compound & symmetry & case & theory & remark & result \\
\hline
TiMo5Al2 & R-3m & neutral Al vacancy, 32-atom cell & r²SCAN & - & density of states N(E) averaged over approximately E$_F$ ± 0.4 eV 0.728 states/eV per atom \\
CaNbPd6 & P4/mmm & - & r²SCAN & doubtful & density of states N(E) averaged over approximately E$_F$ ± 0.4 eV 0.388 states/eV per atom \\
N4 Ta1 Ti2 Zr1 & P2/m & substitutional Sn impurity at the Zr site, 1 in every 4 substituted & HSE06 & - & density of states N(E) averaged over approximately E$_F$ ± 0.4 eV 0.331 states/eV per atom \\
Cu4Al7NiO16 & Cmm2 & close pair & PBEsol & - & density of states N(E) averaged over approximately E$_F$ ± 0.4 eV 0.473 states/eV per atom; spin polarization P close to the Fermi level -61.59 %; total magnetic moment per cell 5.997 μ_B; maximum spin magnetic moment on a single atom 0.602 μ_B \\
La3 Rh8 Sr1 & R3m & neutral Sr-on-La antisite defect (next to 1 La, 12 Rh and 3 Sr), 36-atom supercell & r²SCAN & - & density of states N(E) averaged over approximately E$_F$ ± 0.4 eV 0.765 states/eV per atom \\
Ir2 La3 & R$\bar{3}$ & - & r2SCAN+SOC & - & density of states N(E) averaged over approximately E$_F$ ± 0.4 eV 0.757 states/eV per atom \\
Co3NiP4 & Pm & Fe substituting for Co (site 1 of 3), 1 in 12 & PBEsol & - & density of states N(E) averaged over approximately E$_F$ ± 0.4 eV 0.519 states/eV per atom \\
As1 Cd1 Ge1 P1 Sn1 & P1 & substitutional Te impurity at the As site, 1 in every 7 substituted & r²SCAN & - & density of states N(E) averaged over approximately E$_F$ ± 0.4 eV 0.134 states/eV per atom \\
Pt1 Rh3 Te8 & C2/m & neutral interstitial B, 36-atom supercell & TASK & - & density of states N(E) averaged over approximately E$_F$ ± 0.4 eV 0.338 states/eV per atom \\
TiNbMo6 & Amm2 & neutral Mo vacancy (site 4 of 4), 32-atom cell & LDA & - & density of states N(E) averaged over approximately E$_F$ ± 0.4 eV 0.736 states/eV per atom \\
Nb1 Se7 Te1 W3 & P3m1 & substitutional I impurity at the Se site (site 4 of 7), 1 in every 21 substituted & HSE06+D3(BJ) & - & density of states N(E) averaged over approximately E$_F$ ± 0.4 eV 0.171 states/eV per atom \\
Hf2TiSe3Te3 & P3m1 & neutral Te vacancy (site 3 of 3), 36-atom cell & MS-PBEl & - & density of states N(E) averaged over approximately E$_F$ ± 0.4 eV 0.358 states/eV per atom \\